Formula; Symmetry; Case; Theory; Result
NbIrIn; P-62m; (10-10) surface, 20.0 Å film; DFT-PBEsol; density of electronic states g(E) within roughly 0.2 eV on either side of the Fermi level 0.547 states/eV per atom
TiZnBi; -; (001) film, about 14 Å thick ({001} on the underlying tetragonal axes), with Sb for the outermost Bi; DFT-r2SCAN; density of electronic states g(E) within roughly 0.2 eV on either side of the Fermi level 0.575 states/eV per atom
half-Heusler MgPdSb; -; (110) face, thickness t = 19.9 Å; DFT-HSE06; density of electronic states g(E) within roughly 0.2 eV on either side of the Fermi level 0.344 states/eV per atom
NbTi2SiC4; P3m1; -; r2SCAN+SOC; density of electronic states g(E) within roughly 0.2 eV on either side of the Fermi level 0.441 states/eV per atom
Nb4Mn5Al; P4/mmm; (110) face, thickness t = 4.3 Å; DFT-PBEsol; "density of electronic states g(E) within roughly 0.2 eV on either side of the Fermi level 1.128 states/eV per atom; electron spin polarization in an energy window around EF -28.70 %; largest local spin magnetic moment μ_spin 2.028 μB"
MgYAu4Zn2; R-3m; -; DFT-HSE06; density of electronic states g(E) within roughly 0.2 eV on either side of the Fermi level 0.322 states/eV per atom
Ru2CuAl3; Cmmm; (010) face, thickness t = 12.5 Å; vdW-DF-cx; density of electronic states g(E) within roughly 0.2 eV on either side of the Fermi level 0.359 states/eV per atom
GdCuGe; P63/mmc; (11-20) surface, 8.4 Å film; DFT-PBEsol; "density of electronic states g(E) within roughly 0.2 eV on either side of the Fermi level 0.419 states/eV per atom; electron spin polarization in an energy window around EF 20.37 %; largest local spin magnetic moment μ_spin 6.984 μB"
Ti3FeRh2; P4/mmm; (101) face, thickness t = 8.4 Å; DFT-PBEsol; density of electronic states g(E) within roughly 0.2 eV on either side of the Fermi level 0.844 states/eV per atom
ScAuAg; P4/nmm; (100) face, thickness t = 8.8 Å; DFT-r2SCAN; density of electronic states g(E) within roughly 0.2 eV on either side of the Fermi level 0.544 states/eV per atom
AuSn5P4; I4/mmm; (100) face, thickness t = 7.8 Å; rev-vdW-DF2; density of electronic states g(E) within roughly 0.2 eV on either side of the Fermi level 0.376 states/eV per atom
LiRuO3; R-3c; -; optPBE-vdW; density of electronic states g(E) within roughly 0.2 eV on either side of the Fermi level 0.582 states/eV per atom